{"formula": "Sr2SnGeP4", "sg": "I-4", "xc": "DFT-PBEsol", "formation enthalpy [eV per atom]": -0.54}
{"formula": "Pb3F4Br2", "sg": "P-3m1", "xc": "SevenNet-l3i5 (machine-learned potential)", "formation enthalpy [eV per atom]": -1.95}
{"formula": "La2RhIn8", "sg": "P4/mmm", "xc": "DFT (LDA)", "remark": "doubtful: it includes the strain energy of another functional's geometry", "formation enthalpy [eV per atom]": -0.50}
{"formula": "Ca2AgGe2", "sg": "C2/m", "xc": "DFT-PBEsol", "formation enthalpy [eV per atom]": -0.59}